Computed values

1. single gas-phase pair of neutral Ar and Co atoms, lowest-energy electronic solution found, vs. two non-interacting atoms: scalar-relativistic LDA (remark: not checked against measurements) potential energy of interaction with the atoms 1.8 Å apart 0.775 eV, potential energy of interaction with the atoms 2 Å apart 0.375 eV, potential energy of interaction with the atoms 2.2 Å apart -0.003 eV, potential energy of interaction with the atoms 2.4 Å apart -0.115 eV, potential energy of interaction with the atoms 2.6 Å apart -0.134 eV, potential energy of interaction with the atoms 2.8 Å apart -0.124 eV
2. Si(100)-(2×1):F with one F on each dimer atom, etch step (*Si)SiF3 + HF(g) → *SiH + SiF4(g) (HF breaking the last Si-Si back bond; once the site has reacted with 2 F2; Ge in place of one of the site's Si neighbours), 1.18 nm² surface cell: r2SCAN+rVV10 (remark: this method missed its lab check on barriers) activation energy from the adsorbed state 1.36 eV, saddle-point energy relative to the separated reactants 1.04 eV, reverse activation barrier relative to the adsorbed products 2.81 eV, overall barrier including desorption (largest rise from any state to a later one) 1.36 eV
3. amorphous InGaZnO4 of low density (5.53 g/cm³), O atom (neighbours Ga at 1.89 Å (which has 4 O), Ga at 1.90 Å (4 O), Ga at 1.97 Å (4 O); 3.83 Å from the defect) at an O vacancy (charge +2; the missing O was bonded to 2 In and 1 Ga; nearest metals In at 2.5 Å, Ga at 3.0 Å, In at 3.0 Å, Zn at 3.1 Å and In at 3.3 Å), 1 eV broadening, energy scale calibrated to ZnO's measured peak: LAK with a full core hole on r2SCAN geometries (remark: such values missed their lab check; a learned potential made the glass) O K-edge onset energy (σ = 0.25 Mb) 532.99 eV, E$_{centroid}$ (O K-edge XAS, 528–548 eV) 538.46 eV, E$_{peak}$ (O K-edge XAS, peak 1 of 2) 535.1 eV, hν at the 2nd of 2 O K-edge absorption maxima 540.4 eV
4. amorphous In-Ga-Zn oxide (In:Ga:Zn = 1:3:6), Ga atom (neighbours O at 1.83, 1.85 and 1.90 Å; H at 1.57 Å; nearest metal Zn at 3.05 Å; 1.57 Å from the defect) at an O vacancy holding two H (charge +2; as one H on metal and a hydroxyl; the missing O was bonded to 1 In, 1 Ga and 1 Zn; nearest metals Ga at 2.1 Å, Zn at 2.5 Å, In at 2.7 Å, Zn at 3.3 Å and Ga at 3.5 Å): HSE06 on r2SCAN geometries (remark: such values missed their lab check; a learned potential made the glass) ⁷¹Ga quadrupolar coupling constant C_Q 20.9 MHz, quadrupolar asymmetry 0.87
5. regular Zn-O bond near the a-HfO$_{2}$/a-InGaZn$_{4}$O$_{7}$ interface, 1.9 Å into the amorphous InGaZn4O7 from interface 2, total charge 0, reaction: among the atoms of Zn-O + HF, a step that breaks Zn-O, Zn-F, O-Hf, Hf-O and O-H and forms Zn-F, O-Hf, O-H and Hf-O: r2SCAN+rVV10 (remark: one path at one site in one model; may include a change elsewhere in the stack; an end point may not be fully relaxed; not checked against measurements) initial-state energy, E$_{IS}$, with the lone neutral site and HF in the gas phase as the energy zero -1.43 eV, final-state energy relative to the isolated neutral site and gas-phase HF -1.03 eV
6. elemental tantalum (Ta) (Im-3m), stretched along [111] with all other stress components relaxed to a constant 8 GPa hydrostatic pressure, stress and strain in excess of their hydrostatic values: r²SCAN (remark: past the first instability in r2SCAN) transverse strain ε$_{⊥}$ orthogonal to [1-10] and the load under an applied tensile strain of 37.5% -9.0 %, transverse strain ε$_{⊥}$ orthogonal to [1-10] and the load under an applied tensile strain of 40% -9.6 %
7. gaseous PMe2⁺, cation of: dimethylphosphorus: ωB97M-V//ωB97X-D3(BJ) ground state multiplicity M 1
8. otherwise clean InP(001) with the (2×4) mixed-dimer reconstruction, reaction Cl* + H* → HCl(g) (recombinative desorption) at the two atoms of one dimer (In-Cl and P-H), 2.77 nm² surface cell: ωB97M-V//r2SCAN+rVV10 (remark: not checked against measurements) net reaction energy to the desorbed, separated products 1.61 eV
9. amorphous Ga2O3, O atom (bonded to 3 Ga; to 4 Ga without the defect; 3.40 Å from the defect) at interstitial H (charge -1; as a hydroxyl; nearest metals Ga at 2.4 Å, Ga at 2.4 Å, Ga at 2.8 Å, Ga at 3.0 Å and Ga at 3.3 Å): r²SCAN (remark: such values missed their lab check; a learned potential made the glass; metals trap two of the electrons, and in HSE06 such forms are almost never as stable as charge +1; includes a lasting rearrangement of the glass) ¹⁷O quadrupole coupling constant (C_Q) 5.15 MHz, quadrupolar asymmetry 0.39
10. bare Ru(0001), ordered monolayer of the thiol C12H26S (R-SH → RS* + ½ H2, R = dodecyl), 5.29 molecules per nm², 1 per cell: optB88-vdW on rev-vdW-DF2 geometries (remark: not checked against measurements; noisy by about 0.05 eV) bare-substrate work function 5.31 eV
11. a Si dangling bond (backed by three C) near the interface of SiO2 on 4H-SiC(1-100), 0.3 Å into the 4H-SiC from interface 2, total charge 0, reaction: Si• + H2 → Si-H + H: r2SCAN+rVV10 (remark: one path at one site in one model; a doubtful saddle; no saddle lies above both ends; the same calculation in HSE06 missed its lab check) transition-state energy relative to the isolated neutral dangling bond and gas-phase H$_{2}$ 0.75 eV
12. F-43m InAs host with germanium incorporated at 3.12% of the indium lattice positions (5.6×10²⁰ cm⁻³), periodically repeated neutral impurity, at the pure host's r2SCAN+rVV10 lattice constants, SOC not included: LAK on r2SCAN geometries (remark: the same calculation in HSE06 missed its lab check; the sampled k-points may miss some valleys) blue shift of the absorption edge of the undoped host at the same electron concentration in jellium 1.282 eV, optical mass m$_{opt}$ with the donors replaced by host atoms and jellium at the same free-electron count 0.251 mₑ, unscreened plasma energy ħω_p of the undoped host at the same electron density in jellium 1.75 eV
13. pristine GaN(10-10) after adsorption of 3.0 HF/nm², 0.99 nm² surface cell: HSE06//r2SCAN+rVV10 valence-band maximum (VBM) of the upper half-slab on the absolute vacuum scale -7.60 eV, E$_{CBM}$ − E$_{vac}$ for the slab's top half -3.81 eV
14. Al$_{2}$O$_{3}$ film on the GaN(0001) substrate, O atom (bonded to 2 Al at 1.82 to 1.90 Å and 1 Ga at 1.90 Å; 1.0 Å into the amorphous Al2O3 from the interface at the Ga face (0001) of GaN) in a stack: HSE06 ΔSCF (remark: atoms' shifts narrowly missed their lab check; one small model of the interface; the glass has partly ordered) O 1s BE shift (reference: mean peak position inside the amorphous Al$_{2}$O$_{3}$ film) -0.49 eV
15. a-In–Ga–Zn–O with cation ratio In:Ga:Zn = 10:1:1, In atom (neighbours O at 2.09, 2.11 and 2.27 Å; nearest metal In at 3.20 Å; 2.19 Å from the defect) with the most spin in its sphere at an O vacancy (charge +1; the missing O was bonded to 3 In and 1 Zn; nearest metals In at 2.2 Å, In at 2.2 Å, Zn at 2.7 Å, In at 2.8 Å and Zn at 3.7 Å): HSE06 on r2SCAN geometries (remark: a learned potential made the glass; this form is never the stable one in HSE06) s-orbital spin population in the atom's PAW sphere 0.170 electrons, l = 1 projected spin population in the atom's PAW augmentation sphere 0.087 electrons, on-site d spin population (PAW sphere) 0.002 electrons
16. elementary step CH$_{3}$C(O)$_{2}$CHC(CH$_{3}$)O* + * → CH$_{3}$C(CH)O* + CH$_{3}$C(O)O* on Co(0001): r2SCAN+rVV10//rev-vdW-DF2 (remark: not checked against measurements) ΔE$_{r}$ (each adsorbed species calculated separately) -0.22 eV
17. Al-doped 3C-SiC (F-43m) with 3.7% of the C sites substituted (1.8×10²¹ cm⁻³), neutral dopants arranged periodically, fixed undoped r2SCAN cell, without spin-orbit interaction: TASK on r2SCAN geometries (remark: not checked against measurements) spin magnetic moment per dopant atom 0.97 μ_B, site-projected magnetic moment of Al 0.15 μ_B, mag. moment on the atoms bonded to Al 0.20 μ_B
18. near-interface Ga dangling bond backed by three N, Si$_{3}$N$_{4}$ on the polar faces of GaN, 0.6 Å into the GaN from interface 1, the Ga face, (0001), of GaN against Si3N4, total charge 0, reaction: Ga-H + H′2 → Ga-H′ + HH′: HISS + transition-state theory with a kT/h prefactor (remark: one path at one site in one model; the H2 is bound to the site; not checked against measurements) log10 of the forward rate constant (s⁻¹) from the ZPE-corrected barrier at 125 °C 3.3, log10 of the forward rate constant (s⁻¹) from the ZPE-corrected barrier at 400 °C 7.4
19. amorphous Si$_{3}$N$_{4}$ film surface with NH$_{2}$ and NH site densities of 4.3 and 4.3 nm⁻², respectively, reaction [CHO2]* + HfCl4 → Cl* + [CHO2]HfCl3 at a full inhibitor layer of HCOOH (bound by HCOOH + NH2* → CHO2* + NH3; 4.3 per nm²), 1.16 nm² supercell: HSE06-D3(BJ)//r2SCAN+rVV10 (remark: not checked against measurements; its edge-sharing tetrahedra may be unusually reactive; one patch of a glass that a learned potential made; the slab has a lower form) ΔE‡ relative to the separated reactants 0.25 eV, activation barrier from the adsorbed state 1.92 eV, adsorbed-product state energy with respect to the isolated reactants -0.94 eV, reaction energy from the separated reactants to the separated products 0.17 eV
20. MoO(NH$_{3}$)Cl$_{3}$* → MoO(HCl)(NH$_{2}$)Cl$_{2}$* on the Mo/N-terminated β-Mo$_{2}$N(001) surface: r2SCAN+rVV10//rev-vdW-DF2 (remark: this method puts whole depositions too far uphill) ΔE$_{r}$ (each adsorbed species calculated separately) 1.16 eV
21. amorphous SiO$_{2}$ surface with an OH density of 4.1 nm⁻², reaction O-[C4H12NSi]* + HfCp(NMe2)3 → O-Hf(C5H5)(NMe2)2* + [C4H12NSi]NMe2 (HfCp(NMe2)3 = (cyclopentadienyl)tris(dimethylamido)hafnium) at a full inhibitor layer of bis(dimethylamino)dimethylsilane (bound by SiMe2(NMe2)2 + H* → SiC4H12N* + C2H7N; 2.1 per nm²), 1.45 nm² supercell: HSE06-D3(BJ)//r2SCAN+rVV10 (remark: not checked against measurements; an unconfirmed saddle; one patch of a glass that a learned potential made; the slab has a lower form) ΔE‡ relative to the separated reactants 1.68 eV, activation barrier from the adsorbed state 2.53 eV
22. the gas-phase dissociative electron attachment e⁻ + WF → W⁻ + F: B2GP-PLYP-D3(BJ)//ωB97X-D3(BJ) (remark: not checked against measurements) 0 K thermochemical limit for the reaction 4.46 eV
23. amorphous Ga-Zn oxide (Ga:Zn = 1:5), Zn atom (bonded to 4 O; 4.00 Å from the defect) (the lower in coupling of 2 such) at an O vacancy holding one H (charge -1; as H on metal; the missing O was bonded to 1 Ga and 3 Zn; nearest metals Zn at 1.4 Å, Zn at 1.9 Å, Zn at 2.0 Å, Ga at 2.3 Å and Zn at 3.3 Å): LAK on r2SCAN geometries (remark: such values missed their lab check; a learned potential made the glass; it may ionize in a larger cell; metals trap two of the electrons, and in HSE06 such forms are almost never as stable as charge +1) QCC C_Q for Zn-67 -24.8 MHz
24. amorphous Ga-Zn oxide (Ga:Zn = 1:2), Ga atom (with a share of the trapped electrons; neighbours O at 1.89, 1.89 and 1.98 Å; nearest metal Zn at 2.38 Å; 2.68 Å from the defect) at interstitial H (charge -1; as a hydroxyl; nearest metals Ga at 2.3 Å, Zn at 2.4 Å, Ga at 2.7 Å, Ga at 2.8 Å and Zn at 2.9 Å): HSE06 on r2SCAN geometries (remark: such values missed their lab check; a learned potential made the glass; metals trap two of the electrons, and in HSE06 such forms are almost never as stable as charge +1) ⁷¹Ga quadrupolar coupling constant C_Q -21.8 MHz, quadrupolar asymmetry 0.74